TiNiSi2 (Pmmm, No. 47) by GGA-PBEsol -> near-Fermi-level density of states (DOS, window half-width ≈ 0.4 eV) 0.509 states/eV per atom
Fe3Co2Ni (P-3m1, No. 164), Li at the Ni position (Li_Ni), site fraction 1/6 by GGA-PBE -> near-Fermi-level density of states (DOS, window half-width ≈ 0.4 eV) 0.956 states/eV per atom, spin polarisation in the vicinity of the Fermi level -68.64 %, net magnetic moment of the simulation cell (spin only) 73.59 μB, maximum local spin moment 2.762 μB
Ta3SiC4 (P-43m, No. 215) by GGA-PBEsol -> near-Fermi-level density of states (DOS, window half-width ≈ 0.4 eV) 0.541 states/eV per atom
ordered Sn0.3125Ge0.6875 (Pmm2, No. 25), neutral vacancy on the Sn sublattice (V_Sn) (site 1 of 3), 32-atom host supercell by GGA-PBE -> near-Fermi-level density of states (DOS, window half-width ≈ 0.4 eV) 0.224 states/eV per atom
germanium by GGA-PBEsol -> near-Fermi-level density of states (DOS, window half-width ≈ 0.4 eV) 0.041 states/eV per atom, maximum zone-centre vibrational frequency of the computational cell 288.0 cm^-1
Sc8Cu3AgAl4 (Pm-3m, No. 221) by LDA (VWN) -> near-Fermi-level density of states (DOS, window half-width ≈ 0.4 eV) 0.820 states/eV per atom
Au (I4/mmm), Mn substituting for Au, under +1.6% of biaxial strain in the (001) plane, 1 in 27 by GGA-PBE (remark: doubtful: the k-mesh, or the interpolation on it, may be too coarse) -> near-Fermi-level density of states (DOS, window half-width ≈ 0.4 eV) 0.548 states/eV per atom
Co3NiSi8 (Cmmm, No. 65), neutral vacancy on the Si sublattice (V_Si) (next to 2 Co and 2 Ni), 24-atom host supercell by AM05 -> near-Fermi-level density of states (DOS, window half-width ≈ 0.4 eV) 0.381 states/eV per atom
In2CO (P3m1, No. 156), N at the O position (N_O), site fraction 1/9 by r²SCAN -> near-Fermi-level density of states (DOS, window half-width ≈ 0.4 eV) 0.159 states/eV per atom
AgCu2Sn (Cmcm, No. 63), neutral vacancy on the Sn sublattice (V_Sn), 32-atom host supercell by GGA-PBEsol -> near-Fermi-level density of states (DOS, window half-width ≈ 0.4 eV) 0.281 states/eV per atom
NbMoS2Se2 (Pm) by r2SCAN+D3(BJ) -> near-Fermi-level density of states (DOS, window half-width ≈ 0.4 eV) 0.487 states/eV per atom
Nb6PtAu (Pm-3, No. 200) by LDA -> near-Fermi-level density of states (DOS, window half-width ≈ 0.4 eV) 1.043 states/eV per atom, mixing enthalpy with respect to Pm-3n Nb3Au and Pm-3n Nb3Pt -3.530 meV/atom
NbWGeSi3 (Pm, No. 6) by GGA-PBE -> near-Fermi-level density of states (DOS, window half-width ≈ 0.4 eV) 0.262 states/eV per atom
Ti8Al4CN3 (P-3m1), Ga substituting for Al (site 1 of 2), 8.33% Ga by r2SCAN+rVV10 -> near-Fermi-level density of states (DOS, window half-width ≈ 0.4 eV) 0.419 states/eV per atom
Si2CGe (P3m1, No. 156), N at the C position (N_C) (site 3 of 4), site fraction 1/12 by GGA-PBE -> near-Fermi-level density of states (DOS, window half-width ≈ 0.4 eV) 0.178 states/eV per atom
Sr2TiTaO6 (P4/mmm, No. 123), neutral native Ta interstitial (Ta_i), 30-atom host supercell by GGA-PBE -> near-Fermi-level density of states (DOS, window half-width ≈ 0.4 eV) 0.263 states/eV per atom